Calculated properties

Crystal	Symmetry	System	Functional	Remark	Result
TiNbCr2N4	Pmm2	at 4.5 GPa	DFT (PBEsol)	-	reflectivity at 589 nm 56.72 %; 589 nm refractive index 2.624; extinction coefficient k at 589 nm 3.334; 193 nm refractive index 2.435; extinction coefficient k at 193 nm 1.902
TiAl3-type Pd3V	-	-	PET-OMat-S (machine-learned potential)	-	formation energy -0.26 eV/atom
CaSe2Te	P4mm	-	hybrid DFT (HSE06)	-	computed bandgap energy 0.00 eV
Ag2CaCl4	C2/m	-	DFT (r2SCAN)	doubtful	hole conductivity effective mass (directional harmonic mean) 1.350 m_0